HISS run on interstitial N near the interface of SiO2 on Si3N4, 1.7 Å into the amorphous SiO2 from interface 1, bonded to 3 Si at charge +1, bonded to 2 Si at charge -3, Fermi level at the VBM of amorphous Si3N4, against N2 molecules (remark: one site in one model; includes a wider rearrangement of the stack; the defect moves or rebonds away from this site; not converged with the cell's size; not checked against measurements) finished: E^f (q = +1) = 3.95 eV, E^f (q = 0) = 4.18 eV
r²SCAN run on rutile GeO2 (P42/mnm) with Ce on 4.17% of the Ge sites (1.5×10²¹ cm⁻³), periodic array of neutral dopants, at the undoped r2SCAN lattice, site symmetry mmm, no spin-orbit coupling (remark: not checked against measurements; another form is close in energy, and other methods may prefer it) finished: mean energy of the Ce f level in the conduction band (above the valence band edge) = 3.12 eV, bottom of the Ce f level in the conduction band (above the valence band edge) = 2.83 eV, top of the Ce f level in the conduction band (above the valence band edge) = 3.59 eV, filling of the Ce f level in the conduction band = 0.0 %, share on Ce of the Ce f level in the conduction band = 91 %
a mean-field microkinetic model on rev-vdW-DF2 (worse than guessing on published processes) run on thermal TiSi2 ALD on Si-terminated C49-TiSi2(021) (a < c < b) using Ti(C6H6)2/Si3H8 cycles, doses: 10 Pa for 2 s then 100 Pa for 10 s, with 5 s purges (remark: this model missed its lab check; growth from the precursor alone may be false; the model has no sink for the precursor's carbon, so any that stays limits growth; no growth of TiSi2, with solid SiC favoured; that may be false, as this functional puts deposition too far uphill; the lack of growth may be false, as a ligand can't leave in the model) finished: net GPC (Si, 100 °C) = 0.00 atoms/nm², net GPC (Ti, 100 °C) = 0.00 atoms/nm²
rev-vdW-DF2 run on reaction SiH3Cl* → SiH2Cl* + H* on Si-terminated CoSi2(111) precovered with 1.3 iPr-amd per nm², 1.49 nm² cell, iPr-amd: N,N'-diisopropylacetamidinate (remark: not checked against measurements) finished: ΔrE for separately adsorbed species = -0.96 eV
rev-vdW-DF2 run on TaH3(NH3)Cp2 adsorbed on N-terminated ε-TaN(10-11) (remark: an adsorbate's ring lies on the surface, and has nearly left its metal; some starts fell apart, so it may be short-lived) finished: longest intra-adsorbate Ta-H bond length = 2.03 Å, Ta–N bond distance in the adsorbate = 2.30 Å
HSE06 on r²SCAN geometries run on low-density non-crystalline InGaZnO4 (mass density 4.75 g/cm³), O atom (neighbours Zn at 1.85 Å (which has 3 O), In at 2.06 Å (5 O), In at 2.15 Å (5 O); 3.59 Å from the defect) at an O vacancy holding one H (charge 0; as H on metal; the missing O was bonded to 2 In and 1 Zn; nearest metals In at 1.6 Å, Zn at 2.4 Å, In at 2.4 Å, Ga at 3.0 Å and In at 3.7 Å) (remark: a learned potential made the glass; it may ionize in a larger cell; this form is never the stable one in HSE06) finished: s-channel spin population in the atom's projector augmented-wave sphere = 0.007 electrons, p-projected spin density integrated over the atomic PAW sphere = 0.058 electrons
GGA-PBEsol run on polar Pca2₁ ZrO2 containing Er on 6.25% of cation sites together with compensating O-site vacancies on 1.56% of O sites, epitaxially strained to the (111) plane of the polar phase at 0% biaxial strain, in its own lowest-energy orientation, single Zr30Er2O63 SQS (remark: not checked against measurements) finished: shortest axis of the pseudocubic unit cell = 5.065 Å, intermediate pseudocubic lattice parameter = 5.104 Å, longest pseudocubic lattice parameter = 5.260 Å
r²SCAN+rVV10 run on m-Hf0.5Zr0.5O2 (001) slab in vacuum (P21/c, 6 cation layers), planes alternating Hf and Zr, 2×1 in-plane supercell, unpassivated, 2 Dy substituting Hf plus 1 O vacancy per 53 Å² surface cell, dopants in the top cation layer at the lower-vacuum-level face of the undoped film (remark: not checked against measurements) finished: mean change on doping in the bond vectors of cation layer 1, counted from the face with the higher vacuum level before doping = 0.02 Å, mean change on doping in the bond vectors of cation layer 2, counted from the face with the higher vacuum level before doping = 0.02 Å, mean change on doping in the bond vectors of cation layer 3, counted from the face with the higher vacuum level before doping = 0.03 Å, mean change on doping in the bond vectors of cation layer 4, counted from the face with the higher vacuum level before doping = 0.07 Å, mean change on doping in the bond vectors of cation layer 5, counted from the face with the higher vacuum level before doping = 0.18 Å, mean change on doping in the bond vectors of cation layer 6, counted from the face with the higher vacuum level before doping = 0.67 Å
HSE run on HfO2/SiO2 on a (001)-oriented silicon substrate, O atom (bonded to 3 Hf at 1.96 to 2.07 Å; 1.5 Å from the defect's centre; 2.2 Å into the amorphous HfO2 from the SiO2/HfO2 interface nearest the channel's upper face) at an O vacancy (charge +2; 1.6 Å into the amorphous HfO2 from the SiO2/HfO2 interface nearest the channel's upper face) in a stack (remark: one small model of the interface; includes a wider rearrangement of the stack; atoms move off their sites; the defect has rebonded away from its first site) finished: ground-state IAO charge of O = -0.68 e
HSE run on m-hafnia, N-Y pair (N_O–Y_Hf), charge +3, spin 1/2, on the O site with 3 Hf at a mean 2.08 Å, about C1 symmetry, nucleus: Hf with 7 O at 2.03 to 2.31 Å, 3.08 Å from the atom with the most spin finished: integrated spin magnetization in the atom's Voronoi volume = 0.009 electrons, net s-electron spin within the atom's projector augmented-wave sphere = 0.001 electrons, p-projected spin magnetization within the atom's PAW sphere = 0.001 electrons, integrated d spin density inside the atomic PAW sphere = 0.006 electrons
BEEF-vdW on rescaled rev-vdW-DF2 geometries run on subsurface interstitial H under the Al(111) surface, 2.0 H atoms/nm², most stable site 2.15 to 4.3 Å deep finished: hydrogen absorption energy E_abs referenced to gas-phase 1/2 H2 (negative values are exothermic) = 0.78 eV
binary-encounter-Bethe (BEB) theory on G0W0 levels//ωB97X-D3(BJ) run on gaseous SnH3(SiMe3), name: trihydrido(trimethylsilyl)tin (remark: not checked against measurements) finished: total electron ionization cross section at 10 eV = 0.127 Å², total electron ionization cross section at 12 eV = 0.946 Å², total electron ionization cross section at 15 eV = 3.28 Å², total electron ionization cross section at 20 eV = 8.12 Å², total electron ionization cross section at 30 eV = 14.3 Å², total electron ionization cross section at 50 eV = 18.4 Å²
r²SCAN-D4//ωB97X-D3(BJ) run on the gas-phase protolysis In(CH3)3 + (CH3)2NNH2 → In(CH3N(CH3)NH)(CH3)2 + CH4 finished: ΔH of reaction at 298 K = -55.9 kJ mol⁻¹
HISS + transition-state theory with r²SCAN prefactors run on interstitial F in amorphous In-Ga oxide (In:Ga = 1:5), mean over sites (remark: a learned potential made the glass; not checked against measurements; a lower hop is often missed; one hop doesn't show how mobile it is) finished: log10 of the lowest-barrier F jump rate, s⁻¹, charge state -1, T = 100 °C = 0.3, log10 of the lowest-barrier F jump rate, s⁻¹, charge state -1, T = 250 °C = 3.9, log10 of the lowest-barrier F jump rate, s⁻¹, charge state -1, T = 400 °C = 5.9
r²SCAN molecular dynamics run on initially clean Si(100)-p(2×2) buckled-dimer surface with Cl at a coverage of 10.2 × 10¹⁴ cm⁻², one impact of a neutral 15 eV Ar atom, θin = 0°, aimed 0.1 Å from the topmost atom, here Cl, along a line 0.10 Å from Cl 1.0 Å above the top and 1.68 Å from Si in the top level, surface at 0 K, depth below the host's top atom, negative if above (remark: one trajectory, not a mean) finished: E_kin,slab(t = 611.2 fs) = 3.44 eV
PBEsol on r²SCAN geometries run on ScAl in Pm-3m, #221, Ta diffusion by exchange with a vacancy, at an Al lattice site with a paired Al vacancy, rich limits bounded by the pure elements or by spontaneously forming vacancies, no competing compounds included (remark: the same calculation in r2SCAN missed its lab check; the whole cell distorts, so it may depend on the cell's size; an upper bound; diffusion in real samples may be far faster) finished: Q with thermal equilibrium vacancies (Sc-rich limit) = 3.45 eV, Q with thermal equilibrium vacancies (Al-rich limit) = 4.38 eV
rev-vdW-DF2 run on OH adsorbed on Rh(111) with an F precoverage of 11.9 nm⁻², in-plane cell area 1.01 nm² finished: minimum adsorbate–surface O–Rh distance = 2.02 Å, O–H bond distance in the adsorbate = 1.03 Å
r²SCAN+rVV10 run on trivalent Ge center back-bonded to two Ge atoms and one O atom near the Ge(001)/GeO2 interface, 0.9 Å into the Ge from interface 1, total charge 0, reaction: Ge• + HF → Ge-F + H (remark: one path at one site in one model; an end point may not be fully relaxed; not checked against measurements) finished: ΔE of reaction, isolated reactants to isolated products = 1.21 eV
r²SCAN ΔSCF on r²SCAN+rVV10 geometries run on clean (0001)-oriented α-Al2O3 surface, N atom (bonded to H and 2 C, and to Al of the surface) of intact adsorbed HNEtMe, coverage 0.73 × 10¹⁴ cm⁻² finished: EB(N 1s) (adsorbate-free surface E_vac = 0, calibrated to one experimental line) = 406.07 eV
r²SCAN ΔSCF on HSE06 geometries run on amorphous InGaZnO4 capped with amorphous Al2O3, O atom (bonded to 1 Zn at 1.94 Å and 3 In at 2.13 to 2.21 Å; 3.2 Å from the defect's centre; 3.0 Å into the amorphous InGaZnO4 from the interface) at an O vacancy with added N (charge -1; 0.1 Å into the amorphous InGaZnO4 from the interface) in a stack (remark: atoms' shifts narrowly missed their lab check; one small model of the interface; includes a wider rearrangement of the stack) finished: O 1s core-level shift relative to the same atom in the defect-free structure = -0.21 eV
HSE06-D3(BJ)//r²SCAN+rVV10 with a ωB97M-V cluster correction run on (101)-oriented alpha-cristobalite SiO2 with a silanol number of 4.9 OH/nm2 (all single silanols), reaction O-WF5* + H2S → O-WF4(SH)* + HF (co-reactant's ligand exchange; following O-H* + WF6 → O-WF5* + HF; the grafted W is bonded to one O of the surface), in-plane supercell area of 1.63 nm² (remark: not checked against measurements) finished: pre-reaction adsorption energy (negative = energetically favorable) = -0.40 eV, reaction energy with reactants and products at infinite separation = 0.71 eV, relative energy of the adsorbed product state before desorption (separated reactants = 0) = 0.29 eV, ΔE_des (gaseous product) = 0.42 eV
r²SCAN on r²SCAN+rVV10 geometries run on amorphous Ta2O5 with 4.7 OH groups/nm², C atom (in C8H20N2OTa; bonded to 3 H and C; C-C 1.52 Å) of the adsorbed product of the step O-Ta(NtBu)(NEt2)2* + H2O → O-Ta(NtBu)(NEt2)(OH)* + HNEt2 (earlier: Ta(NtBu)(NEt2)3 binds at O-H and loses NEt2 as HNEt2), coverage 0.79 × 10¹⁴ cm⁻² (remark: one small patch, and a learned potential made the glass; the surface is metastable, as it has a lower form; the product may have lower forms) finished: Bader effective charge of carbon in the ground state = -0.01 e, q_Bader(C) with the core hole (hole charge included) = -1.10 e, Bader electrons gained by the adsorbate upon core-hole creation (overestimates the charge transfer) = 0.07
GGA-PBEsol run on 6-atom rhenium cluster on the bare (001) face of β-Mo2N, unreacted with the surface (remark: the same calculation in r2SCAN+rVV10 missed its lab check; a larger cell may hold a lower, longer shape; rests on an intact structure that is metastable against reacting with the surface) finished: energy of the heaped or upright form relative to the flat-lying form = -1.11 eV
HSE06 on r²SCAN+rVV10 geometries run on Ba/Ta co-substituted Pca2₁ ZrO2 (Ba on 3.12% of cation sites, Ta on 6.25% of cation sites), stress-free, one Zr29Ta2BaO64 SQS, homogeneous ferroelectric reversal along the tetragonal-mediated path (remark: not checked against measurements) finished: ferroelectric switching barrier = 41.6 meV per formula unit